Computed values

PET-OMAD-S (machine-learned potential) run on Hf3TiRh4As4 (P-43m, #215) finished: bulk elastic modulus = 163 GPa
MACE-MPA-0 (machine-learned potential) run on KAgZn3O4 (Cm, #8) finished: bulk elastic modulus = 74 GPa
DFT-PBEsol run on TaRuAs (F-43m) finished: bulk elastic modulus = 208 GPa
DFT-PBEsol run on Rb2K2CdP2 (R-3m, #166) finished: bulk elastic modulus = 16 GPa
PET-OMat-S (machine-learned potential) run on Cs4Mg2SnSi (Amm2) finished: bulk elastic modulus = 11 GPa
DFT-r2SCAN run on RhCuAl2 (P4/mmm, #123) finished: bulk elastic modulus = 174 GPa
PET-OMAD-S (machine-learned potential) run on MoRh6Al (P4/mmm, #123) finished: bulk elastic modulus = 252 GPa
DFT-PBEsol run on Sr2Cd4AlInSi2 (C2) finished: bulk elastic modulus = 55 GPa
DFT (LDA) run on HfTiN2S (I4mm, #107) finished: bulk elastic modulus = 144 GPa
DFT-PBEsol run on CsScSe2 (R3m, #160) finished: bulk elastic modulus = 42 GPa
DFT-PBEsol run on Li2InGaSe4 (I-42m, #121) finished: bulk elastic modulus = 38 GPa
DFT-HSE06 run on CaTiPt2Ge (I-4m2, #119) finished: bulk elastic modulus = 125 GPa
MACE-MPA-0 (machine-learned potential) run on Au2GeS3 (Cc, #9) finished: bulk elastic modulus = 22 GPa
DFT-PBEsol run on FrCsAg2Te2 (P-3m1, #164) finished: bulk elastic modulus = 27 GPa
DFT-PBEsol run on Zr3MoSi2 (Cmmm, #65) finished: bulk elastic modulus = 150 GPa
SevenNet-0 (machine-learned potential) run on Ta3PtN (Pm-3m, #221) finished: bulk elastic modulus = 254 GPa